C13H9ClCu2N4 in P-1; r2SCAN+rVV10; hole effective mass at 7° from [011] 11 m₀; hole effective mass at 10° from [01−1] 29 m₀